Computed values

Formula, System, Theory, Remark, Zero-point correction to the forward barrier (with hydrogen) [eV], Zero-point correction to the forward barrier (with deuterium) [eV], Zero-point correction to the reverse barrier (with hydrogen) [eV], Zero-point correction to the reverse barrier (with deuterium) [eV], Zero-point correction to the reaction energy (with hydrogen) [eV], Zero-point correction to the reaction energy (with deuterium) [eV]
an N vacancy near the interface of Al2SiO5 on GaN(0001), "6.2 Å into the GaN from interface 2, the N face, (000-1), of GaN against Al2SiO5, total charge +1, reaction: the N vacancy + H2 → 2 H on its cations", r2SCAN, "one path at one site in one model; the H2 is bound to the site; the start was held apart, and is no minimum; a doubtful saddle; no saddle lies above both ends; only H's modes are counted; not checked against measurements", 0.000, 0.000, 0.045, 0.032, -0.045, -0.032